Relaxed structures from a DFT study of the gas-phase protolysis Hf(NH2)Cl3 + NH3 → Hf(NH2)2Cl2 + HCl

They can include metastable forms and fragments. Learned potentials proposed many of the starting structures.

The reactants' complex (3 Cl, 5 H, 1 Hf and 2 N atoms, singlet), relaxed in ωB97X-D3(BJ):
11
pbc="F F F"
Hf 0.058 0.805 -0.649
Cl 1.263 -0.41 -2.302
Cl 1.324 2.137 0.863
Cl -1.022 2.449 -1.948
N -1.647 -0.026 0.055
H -1.794 -0.805 0.68
H -2.547 0.344 -0.226
N 0.97 -0.932 0.73
H 0.717 -0.822 1.707
H 0.695 -1.859 0.418
H 1.984 -0.881 0.672
